Simulation summary

Q: What does PBE+D3(BJ) give for a sheet of BiSbTe3 (two layers, parallel, Te over Sb) (remark: doubtful)?
A: The valence band maximum below the vacuum level is 4.8 eV.

Task: estimate the optB88-vdW result for a sheet of SnS2 (two layers, turned 180°, S over a deeper S).
Answer: valence band maximum below the vacuum level 6.9 eV

Q: What does HSEsol give for a sheet of ZrS2 (two layers, turned 180°, S over S)?
A: The valence band maximum below the vacuum level is 7.0 eV.

Q: What does HSE give for a two-dimensional crystal of boron nitride (BN) (remark: doubtful: the step to a band edge, which was taken from another method's bands, may not hold here)?
A: The valence band maximum below the vacuum level is 6.6 eV.

Q: What does PBE+D3(BJ)+SOC give for a two-dimensional crystal of antimony telluride (Sb2Te3)?
A: The valence band maximum below the vacuum level is 4.9 eV.

Q: What does r²SCAN give for a sheet of MoSTe (two layers, turned 180°, S over Te) (remark: doubtful)?
A: The valence band maximum below the vacuum level is 3.4 eV.

Task: estimate the rev-vdW-DF2 result for a two-dimensional crystal of molybdenum ditelluride (MoTe2) (untwisted bilayer, Te facing a hollow of the other layer) (remark: doubtful).
Answer: valence band maximum below the vacuum level 5.0 eV

Task: estimate the HSE06@PBE result for a two-dimensional crystal of WSSe (bilayer, 0° twist, Se atop W) (remark: doubtful).
Answer: valence band maximum below the vacuum level 5.9 eV

Q: What does rev-vdW-DF2 give for a two-dimensional crystal of tungsten ditelluride (WTe2) (180°-twisted bilayer with Te in the hollow position)?
A: The valence band maximum below the vacuum level is 5.0 eV.

Task: estimate the HSE06@PBE result for a two-dimensional crystal of tungsten disulfide (WS2) (two monolayers in the same orientation, sulfur above sulfur).
Answer: valence band maximum below the vacuum level 5.7 eV

Task: estimate the PBE+D4 result for a sheet of Bi2Se3.
Answer: valence band maximum below the vacuum level 5.9 eV

Task: estimate the HSE06@PBE result for a two-dimensional crystal of lead selenide (PbSe) (180°-twisted bilayer with Pb in the hollow position) (remark: doubtful).
Answer: valence band maximum below the vacuum level 6.3 eV

Task: estimate the r2SCAN+D3(BJ) result for a two-dimensional crystal of indium monoselenide (InSe) (180°-twisted bilayer with Se in the hollow position).
Answer: valence band maximum below the vacuum level 5.9 eV

Task: estimate the r²SCAN result for a sheet of HfSe2 (two layers, parallel, Se over Se).
Answer: valence band maximum below the vacuum level 5.8 eV

Q: What does rev-vdW-DF2 give for a sheet of WSeTe (two layers, turned 180°, Te over a hollow) (remark: doubtful)?
A: The valence band maximum below the vacuum level is 5.5 eV.

Q: What does HSE03 give for a sheet of Sb2SSeTe (two layers, parallel, Te over Se) (remark: doubtful)?
A: The valence band maximum below the vacuum level is 6.0 eV.

Q: What does PBE+D3(BJ) give for a two-dimensional crystal of PtSSe (double layer, interlayer rotation 180°, Se at the S top site) (remark: doubtful)?
A: The valence band maximum below the vacuum level is 6.3 eV.

Q: What does SCAN give for a two-dimensional crystal of bismuth sulfide (Bi2S3) (two monolayers in the same orientation, sulfur above sulfur)?
A: The valence band maximum below the vacuum level is 6.5 eV.

Q: What does r2SCAN+D3(BJ) give for a two-dimensional crystal of indium monosulfide (InS) (180°-twisted bilayer with S in the hollow position)?
A: The valence band maximum below the vacuum level is 6.3 eV.

Q: What does DFT-LDA give for a two-dimensional crystal of SnSSe (bilayer, one layer rotated by 180°, Se directly above Se) (remark: doubtful)?
A: The valence band maximum below the vacuum level is 6.4 eV.

Task: estimate the DFT-LDA result for a two-dimensional crystal of germanium selenide (GeSe) (remark: doubtful).
Answer: valence band maximum below the vacuum level 6.1 eV

Q: What does HSE06@PBE give for a sheet of InGaSSe (two layers, turned 180°, Se over S) (remark: doubtful)?
A: The valence band maximum below the vacuum level is 6.4 eV.

Q: What does DFT-LDA give for a two-dimensional crystal of zirconium nitride bromide (ZrNBr) (double layer, interlayer rotation 180°, Br at the N top site)?
A: The valence band maximum below the vacuum level is 6.4 eV.

Task: estimate the PBE+D3(BJ) result for a sheet of GaSe (two layers, turned 180°, Se over Ga).
Answer: valence band maximum below the vacuum level 5.5 eV

Q: What does r2SCAN+rVV10 give for a two-dimensional crystal of bismuth telluride (Bi2Te3) (two monolayers stacked with a 180° twist, tellurium above deeper-lying tellurium)?
A: The valence band maximum below the vacuum level is 5.3 eV.

Task: estimate the HSE result for a two-dimensional crystal of BiSbSTe2 (bilayer, 0° twist, Te atop Sb) (remark: doubtful).
Answer: valence band maximum below the vacuum level 6.4 eV

Q: What does DFT-LDA give for a two-dimensional crystal of SbGaSe2S (bilayer, 0° twist, Se atop S) (remark: doubtful)?
A: The valence band maximum below the vacuum level is 5.3 eV.

Q: What does PBE+D3(BJ) give for a two-dimensional crystal of WSTe (double layer, interlayer rotation 180°, S at the Te top site) (remark: doubtful)?
A: The valence band maximum below the vacuum level is 3.1 eV.

Task: estimate the revPBE+D3(BJ) result for a two-dimensional crystal of BiSbSe2Te (bilayer, 0° twist, Se atop Te).
Answer: valence band maximum below the vacuum level 5.1 eV

Task: estimate the DFT-LDA result for a two-dimensional crystal of nickel bromide (NiBr2) (bilayer, one layer rotated by 180°, Br directly above Br).
Answer: valence band maximum below the vacuum level 6.0 eV

Q: What does rev-vdW-DF2 give for a two-dimensional crystal of molybdenum diselenide (MoSe2) (bilayer, one layer rotated by 180°, Se directly above Se)?
A: The valence band maximum below the vacuum level is 5.5 eV.

Q: What does DFT-LDA give for a sheet of Bi2SeTe2 (remark: doubtful)?
A: The valence band maximum below the vacuum level is 5.9 eV.